r2SCAN meta-GGA run on Li₂ClF (space group P4/nmm, tetragonal) finished: E above hull = 28 meV/atom, cohesive energy per atom = 3.93 eV/atom, mass density = 2.23 g/cm3